Computed values

With r²SCAN, we obtain for Fe$_{3}$B$_{4}$ (iron boride) (space group Immm, No. 71) a density of 6.47 g/cm³, an energy above competing phases of 71 meV/atom, a cohesive energy of 5.68 eV/atom and a states at Fermi level of 0.26 per eV per atom.
Calculations on double perovskite Sr$_{2}$InReO$_{6}$ with r²SCAN yield a density of 7.20 g/cm³, an energy above competing phases of 37 meV/atom and a cohesive energy of 5.45 eV/atom.
Calculations on intermetallic La$_{3}$IrCd$_{3}$ (space group R-3, No. 148) with r²SCAN yield a density of 7.94 g/cm³, an energy above competing phases of 28 meV/atom, a cohesive energy of 3.68 eV/atom and a states at Fermi level of 0.64 per eV per atom.
Calculations on Cu$_{2}$InGaTe$_{4}$ (copper indium gallium telluride) (space group I-4, No. 82) with r²SCAN+rVV10 yield a density of 6.02 g/cm³, an energy above competing phases of 4 meV/atom and a cohesive energy of 3.32 eV/atom.
With r²SCAN+rVV10, we obtain for InGaTe (indium gallium telluride) (space group Cmcm, No. 63) a density of 5.84 g/cm³, an energy above competing phases of 88 meV/atom, a cohesive energy of 2.93 eV/atom and a states at Fermi level of 0.21 per eV per atom.
Calculations on Mg$_{3}$Nb$_{2}$O$_{8}$ (magnesium niobium oxide) (space group C2/m, No. 12) with r²SCAN yield a density of 4.21 g/cm³, an energy above competing phases of 47 meV/atom and a cohesive energy of 6.08 eV/atom.
With r²SCAN, we obtain for Mo$_{4}$N$_{3}$ (molybdenum nitride) (space group Imm2, No. 44) a density of 9.31 g/cm³, an energy above competing phases of 2 meV/atom, a cohesive energy of 5.73 eV/atom and a states at Fermi level of 0.41 per eV per atom.
With r²SCAN+rVV10, we obtain for Ti6ON5 (space group C2/m) a density of 5.44 g/cm³, an energy above competing phases of 4 meV/atom, a cohesive energy of 6.86 eV/atom and a states at Fermi level of 0.49 per eV per atom.
With r²SCAN+rVV10, we obtain for SrBi2 (space group P21/m) a density of 8.28 g/cm³, an energy above competing phases of -13 meV/atom, a cohesive energy of 3.07 eV/atom and a states at Fermi level of 0.23 per eV per atom.
Calculations on MoO$_{3}$-II (space group P2$_{1}$/m, No. 11) with r²SCAN+rVV10 yield a density of 4.84 g/cm³, an energy above competing phases of 24 meV/atom and a cohesive energy of 5.71 eV/atom. In experiments on MoO3 (molybdite, Pnma), the density is 4.72 g/cm³ (calculated from X-ray cell). In experiments on MoO3 (orthorhombic, Pnma), the cohesive energy is 2136 kJ/mol, or 5.535 eV per atom (atomization energy at 0 K).
Calculations on Ge1 Li2 O5 V1 (space group P4/nmm, No. 129) with r²SCAN+U yield a density of 3.78 g/cm³ and an energy above competing phases of 3 meV/atom.
Calculations on Sc5Co2Ir (space group I4/mcm) with r²SCAN yield a density of 6.03 g/cm³, an energy above competing phases of 66 meV/atom, a cohesive energy of 5.02 eV/atom and a states at Fermi level of 0.64 per eV per atom.
With r²SCAN+rVV10, we obtain for wurtzite-stannite Cu$_{2}$HgSiS$_{4}$ a density of 5.31 g/cm³, an energy above competing phases of -5 meV/atom and a cohesive energy of 3.75 eV/atom. In the lab, Cu2HgSiS4 (Pmn21) shows a density of 5.218 g/cm³ (wurtz-stannite, 300 K, X-ray).
Calculations on Ca4Zr3IrV8O32 (space group C2) with r²SCAN yield a density of 4.28 g/cm³, an energy above competing phases of 65 meV/atom and a cohesive energy of 6.17 eV/atom.
With r²SCAN+rVV10, we obtain for CsMg$_{4}$P$_{3}$ (cesium magnesium phosphide) (space group R-3m, No. 166) a density of 2.71 g/cm³, an energy above competing phases of 34 meV/atom and a cohesive energy of 3.11 eV/atom.
Calculations on Mo1 O32 Si7 Sr16 (space group P1, No. 1) with GGA-PBEsol yield a density of 4.65 g/cm³ and an energy above competing phases of 29 meV/atom.
With r²SCAN+rVV10, we obtain for MoAs2O6 (space group Fmm2) a density of 4.71 g/cm³, an energy above competing phases of 11 meV/atom and a cohesive energy of 4.89 eV/atom.
Calculations on La$_{2}$Ge$_{5}$ (lanthanum germanide) (space group Cmmm, No. 65) with r²SCAN+rVV10 yield a density of 6.51 g/cm³, an energy above competing phases of 88 meV/atom, a cohesive energy of 4.69 eV/atom and a states at Fermi level of 0.30 per eV per atom.
Calculations on intermetallic Ti$_{2}$MoAu (space group P4/mmm, No. 123) with r²SCAN yield a density of 9.93 g/cm³, an energy above competing phases of -35 meV/atom, a cohesive energy of 4.96 eV/atom and a states at Fermi level of 0.79 per eV per atom.
Calculations on intermetallic SrPd$_{2}$Ga$_{3}$ (space group Cmcm, No. 63) with r²SCAN yield a density of 7.35 g/cm³, an energy above competing phases of 28 meV/atom, a cohesive energy of 3.77 eV/atom and a states at Fermi level of 0.43 per eV per atom.
Calculations on chalcopyrite CuAlSe2 (space group I-42d) with r²SCAN+rVV10 yield a density of 4.83 g/cm³ and a cohesive energy of 4.06 eV/atom. Experimentally, it has a density of 4.7 g/cm³ (chalcopyrite).
With r²SCAN, we obtain for NaTaN$_{2}$ (sodium tantalum nitride) (space group I-42d, No. 122) a density of 6.17 g/cm³, an energy above competing phases of 33 meV/atom and a cohesive energy of 5.74 eV/atom.
With r²SCAN+rVV10, we obtain for CsYZnS$_{3}$ (cesium yttrium zinc sulfide) (space group Cmcm, No. 63) a density of 3.97 g/cm³, an energy above competing phases of -16 meV/atom and a cohesive energy of 4.47 eV/atom.
With r²SCAN, we obtain for K2AgNbS4 (space group Fddd) a density of 3.02 g/cm³, an energy above competing phases of -2 meV/atom and a cohesive energy of 4.03 eV/atom.